Calculations on Al_Zn-H complex near the a-Al₂O₃/a-InGaZn₄O₇ interface (0.1 Å from interface 1 on the amorphous InGaZn₄O₇ side) with HISS (remark: one site in one model; one charge is only metastable; the passivant doesn't stay bonded at the defect; its depth differs with its charge; the same calculation in HSE06 missed its lab check) yield a transition level above valence band of amorphous InGaZn4O7 (+2/+1) of 5.81 eV.